When orthorhombic K3SbO4 (space group Imm2) is calculated with DFT (r2SCAN), the E_form is -1.7 eV per atom.

We ran DFT-PBEsol on rhombohedral NaCdBr3 (space group R-3) and found that its E_form is -1.2 eV per atom.

We ran HSE06+D3(BJ) on trigonal Ti2TaS2Se4 (space group P3m1) (remark: doubtful: it includes the strain energy of another functional's geometry) and found that its E_form is -1.1 eV per atom.

We ran DFT (r2SCAN) on rhombohedral Pd2CuSn4 (space group R-3m) and found that its E_form is -0.3 eV per atom.

When orthorhombic ZrTiSi2 (space group Pmm2) is calculated with SCAN (remark: doubtful: it includes the strain energy of another functional's geometry), the E_form is -0.5 eV per atom.

We ran hybrid DFT (HSE06) on orthorhombic Zr2AgAuIn4 (space group Amm2) and found that its E_form is -0.3 eV per atom.

When IrAu5 (space group Cmmm) is calculated with BLYP (remark: doubtful: it includes the strain energy of another functional's geometry), the E_form is 0.3 eV per atom.

When monoclinic VMo2PtS8 (space group P2/m) is calculated with r2SCAN+rVV10, the E_form is -0.7 eV per atom.

When tetragonal Gd4BiSbO4 (space group P4/mmm) is calculated with DFT-PBEsol, the E_form is -2.7 eV per atom.

When tetragonal Sr2IrPt3In4 (space group P-4m2) is calculated with hybrid DFT (HSE06), the E_form is -0.7 eV per atom.

We ran hybrid DFT (HSE06) on rhombohedral In4AlNSb4 (space group R3m) (remark: doubtful: it includes the strain energy of another functional's geometry) and found that its E_form is 0.0 eV per atom.

When Zr4Se3S (space group C2) is calculated with DFT (r2SCAN), the E_form is -1.6 eV per atom.